Q: What does r2SCAN + harmonic transition-state theory give for an O vacancy near the interface of HfO2/SiO2 on Si(110) (0.4 Å into the amorphous SiO2 from interface 3, the second interface of SiO2 with HfO2, total charge 0, reaction: Si-Si + H2 → Si-H + H-Si) (remark: one path at one site in one model; only H's modes are counted; no tunnelling; not checked against measurements)?
A: The KIE (k_H/k_D) of the reverse reaction at 125 °C is 3.8 and the KIE (k_H/k_D) of the reverse reaction at 400 °C is 2.3.